DFT results

Calculations on a Zn atom (bonded to 4 O at 1.92 to 1.97 Å) in amorphous phase of InGaZnO4 (270 K/ps quench) (defect-free, quenched sample 2) with r²SCAN with semicore states (remark: such values missed their lab check; a learned potential made the glass; the sign means little, as η is near 1) yield a ⁶⁷Zn quadrupole coupling C_Q (eQV_zz/h) of 15.2 MHz.
With r2SCAN, we obtain for nitrogen substituting for oxygen in amorphous gallium zinc oxide with Ga:Zn = 1:1 (at an O site originally bonded to Ga at 1.79 Å, Zn at 1.90 Å, Zn at 1.95 Å) (remark: a learned potential made the glass; not checked against measurements, and a related check on crystals missed; a single hole may be bound too weakly; one site in one model; includes a lasting rearrangement of the glass) a (+1/0) thermodynamic transition level below the conduction band edge of 1.17 eV and a (+1/0) thermodynamic transition level above the valence band edge of 0.45 eV.
Calculations on AuAl [P21/m] (0.2 at.% excess Al, cell with β = 92°) with PBEsol + dilute-defect thermodynamics (remark: the same calculation in r2SCAN missed its lab check on diffusion in compounds) yield an effective activation energy at 300 °C of diffusion by the Al vacancy, formation plus migration (across (100)) of 2.35 eV and an effective activation energy at 300 °C of diffusion by the Au interstitial, formation plus migration (across (100)) of 3.17 eV.
With scalar-relativistic PBE0, we obtain for a pair of neutral Ca atoms in vacuum (lowest electronic state found, relative to the separate atoms) (remark: not checked against measurements) an interaction potential at an internuclear distance of 0.5 Å of 883.2 eV, an interaction potential at an internuclear distance of 0.6 Å of 535.7 eV, an interaction potential at an internuclear distance of 0.7 Å of 336.3 eV, an interaction potential at an internuclear distance of 0.8 Å of 208.6 eV, an interaction potential at an internuclear distance of 0.9 Å of 133.1 eV and an interaction potential at an internuclear distance of 1 Å of 91.53 eV.
With LDA on r²SCAN geometries, we obtain for [100](001) slip in moly disilicide [I4/mmm, tetragonal] (between atomic planes 1.33 Å apart) (remark: not checked against measurements) an unstable stacking fault energy γ_usf with relaxation only normal to the slip plane of 3186 mJ/m².
Calculations on Te-doped orthorhombic Pbcn HfO2 with 3.12% of cation sites doped (stress-free, one quasi-random Hf31TeO64 cell) with r²SCAN+rVV10 yield a Bader charge of Te (average) of 2.50 e, a Bader charge of Hf (average) of 2.74 e and a Bader charge of O (average) of -1.37 e.
With CCSD(T)//ωB97X-D3(BJ), we obtain for gaseous SnH2 (name: tin dihydride) (remark: not checked against measurements) a vertical ionisation energy (VIE) of 9.02 eV, an adiabatic ionization energy (AIE) with the cation as a loose complex of fragments of 7.75 eV, an EA (vertical) of 1.13 eV, an adiabatic electron affinity Eea of 1.17 eV and an anion vertical detachment energy of 1.15 eV.
Calculations on the Zn_Si–Zn_Si pair in diamond cubic elemental silicon (charge +1, spin 1/2, about C2h symmetry, nucleus: Si with 3 Si at 2.33 to 2.36 Å and 1 Zn at 2.41 Å, 4.05 Å from the atom with the most spin, mean of 4 alike) with r²SCAN on HSE06 geometries (remark: probably depends on the cell's size; sensitive to the k-mesh; rough, as it's sensitive to the k-mesh; the isotropic part lacks core polarization) yield an isotropic hyperfine interaction with the ²⁹Si nucleus of -7.14 MHz and a ²⁹Si anisotropic hyperfine parameter b (with A∥ = a + 2b) of -4.13 MHz.
Calculations on a C atom (in a molecule with no bond to the surface; bonded to 2 H, C and Ga; one of 3 alike) of intact adsorbed GaEt3 on non-crystalline SiO2 carrying 4.1 Si-CH3 terminations per nm² of surface (coverage 0.69 per nm²) with r²SCAN on r²SCAN+rVV10 geometries (remark: one small patch, and a learned potential made the glass) yield a Q_Bader of C (ground state) of -0.35 e, a QTAIM charge of C in the presence of the core hole, including the hole's charge of -1.16 e, an extra electrons in the adsorbate's Bader volumes with the core hole relative to the ground state (overestimate of charge transfer) of 0.06 and a CLS_max − CLS_min for C 1s over like atoms (initial state) of 0.11 eV.
With r²SCAN+rVV10, we obtain for an N atom (bonded to 2 C and Ti) of intact adsorbed Ti(NMe2)4 on bare Mo(110) surface (coverage 0.89 per nm²) a minimum bond distance r_min(N–C) of 1.44 Å, a largest bonded N–C distance of 1.45 Å, a bond length d(N-Ti) of 1.96 Å and a height above the topmost non-hydrogen atom of the adsorbate-free surface of 4.6 Å.
Calculations on Cl_i in tetragonal germanium oxide with DD-RSH-CAM (remark: a lower state may be missing; a further charge may be stable; this method missed its lab check) yield a highest stable defect charge state of 3 e and a lowest stable charge state of -1 e.
With PBE0-D3(BJ)//ωB97X-D3(BJ), we obtain for the gas-phase protolysis Ir(EtCp)(chd) + HCOOH → Ir(HCOO)(chd) + EtCpH (EtCpH: 1-ethylcyclopentadiene, chd: 1,3-cyclohexadiene) (remark: the same calculation in ωB97M-V missed its lab check on activation energies) a singlet TS enthalpy relative to isolated reactants (T = 298 K) of 130.7 kJ mol⁻¹.
Calculations on an In atom (neighbours O at 2.08, 2.09, 2.11, 2.28 and 2.31 Å; nearest metal Ga at 3.06 Å; 3.32 Å from the defect) at interstitial H (charge 0; as H on metal; nearest metals Zn at 1.7 Å, Zn at 2.8 Å, Ga at 2.9 Å, In at 3.2 Å and In at 3.3 Å) in amorphous indium gallium zinc oxide with an atomic ratio of In:Ga:Zn = 2:1:2 with r2SCAN (remark: a learned potential made the glass; the structure isn't a minimum in HSE06; this form is never the stable one in HSE06) yield an atomic s spin population ρs in the PAW sphere of -0.001 electrons, an atomic p spin population (PAW sphere) of -0.001 electrons and an atomic d spin population ρd within the PAW radius of 0.000 electrons.
Calculations on the TiO(OH)⁺ + OH + 2e⁻ channel in electron ionization of gas-phase TiO(OH)2 with PBE0-D3(BJ)//ωB97X-D3(BJ) (remark: not checked against measurements) yield a thermochemical threshold at 0 K of 12.29 eV.
With transition-state theory on RPBE with PBEsol's prefactor, we obtain for a single W adatom on 1 ML pseudomorphic Ag/Pt(111) (remark: not checked against measurements; the added element's arrangement is assumed; only a scale, as the barrier is under 3 kT) a hopping rate per path in the easiest direction at 25 °C of 3.2e+11 s⁻¹, a hopping rate per path in the easiest direction at 100 °C of 4.1e+11 s⁻¹, a hopping rate per path in the easiest direction at 250 °C of 5.7e+11 s⁻¹ and a hopping rate per path in the easiest direction at 400 °C of 6.7e+11 s⁻¹.
Calculations on the aqueous deprotonation reaction [Pd(OH)3(H2O)3]⁺ → [Pd(OH)4(H2O)2] + H⁺ with PBE0-D3(BJ)/SMD//B3LYP-D4 with no outer waters and a literature proton hydration energy (remark: the same calculation in ωB97M-V/SMD missed its lab check; the method's mean absolute error on like measurements is 4.1 log units) yield a dissociation constant (pKa, 25 °C) of 3.2.
Calculations on the gas-phase reaction AlH(CH3)2 → Al(CH3) + CH4 with PBE0-D3(BJ) (remark: not checked against measurements) yield a ΔH_298K of reaction of 106.1 kJ mol⁻¹ and a ΔrS(298 K, 1 bar) of 108 J/(mol K).
Calculations on wurtzite AlN with Zn on 8.33% of the cation sites and Ti on 8.33% of the cation sites ((0001) film at -1% biaxial strain, one quasi-random Al40Zn4Ti4N48 cell, single domain) with PBEsol (remark: not checked against measurements) yield a 33 component of the piezoelectric stress tensor e of 1.59 C/m², a 31 component of the piezoelectric stress tensor e of -0.68 C/m², a 15 component of the piezoelectric stress tensor e of -0.36 C/m² and an e31,eff of a substrate-clamped thin film of -1.25 C/m².
Calculations on Al_In in bixbyite indium sesquioxide (S6-symmetric In site, charge +2, no free-carrier scattering) with r²SCAN + T-matrix and Boltzmann transport (remark: this method missed its lab check on dopants that give free carriers; the defect's scattering is probably a little low) yield a defect concentration nd that lowers κL by 10% at 300 K of 2.3e+19 cm^-3 and a defect concentration nd that lowers κL by 50% at 300 K of 4.1e+20 cm^-3.
With RPBE//rev-vdW-DF2, we obtain for the reaction cyclo[C(C(C)(CH3))CCC(CH)CHCH]* → cyclo[C(C(C)(CH3))CCC(C)CHCH]* + H* on Ru(0001) an energy barrier for the surface reaction from the adsorbed initial state of 0.54 eV.
With ωB97X-D3(BJ), we obtain for gaseous Ti(SH)⁻ (triplet, anion of: (sulfanyl)titanium) an ω_harm (mode 1 of 3, numbered by increasing wavenumber) of 281 cm^-1, an ω_harm (mode 2 of 3, numbered by increasing wavenumber) of 412 cm^-1 and an ω_harm (mode 3 of 3, numbered by increasing wavenumber) of 2695 cm^-1.
With LDA on r²SCAN+rVV10 geometries, we obtain for a polar Pca2_1 Hf0.5Zr0.5O2(001) slab between the (110) faces of two tungsten electrodes shorted together (8 cation planes thick, ordered alloy, bcc W strained to fit the film, abrupt single-domain model, polarization counted from cubic fluorite, with 1/2 F added for each outermost cation at its top interface, polarized away from the top interface) (remark: the same calculation in HSE06 missed its lab check) an electron barrier height for polarization directed away from the interface of 1.16 eV, a Φn (P pointing toward the interface) of 1.56 eV, a hole Schottky barrier height with polarization pointing away from the interface of 2.83 eV and a Schottky barrier for holes ΦBp (P toward the contact) of 2.44 eV.
With CCSD(T)//ωB97X-D3(BJ), we obtain for F atom loss from gaseous CF3 to form CF2 (remark: not checked against measurements) a ΔE_diss(0 K) of 3.55 eV.
Calculations on the V_Ge–F_i pair in zinc-blende Si0.5Ge0.5 [F-43m, cubic] (an ordered alloy, net spin 0 μB at charge +1 and 1 μB at charge 0) with r2SCAN (remark: the same atoms are lower as another defect; one charge is never the lowest (negative U); one charge would lose its carrier to a band; such energies were too low in their lab check) yield a vertical emission energy for recombination of a conduction band electron with the defect in charge state +1 of 0.66 eV and a vertical optical transition energy for hole ionization at q = +1 of 0.11 eV.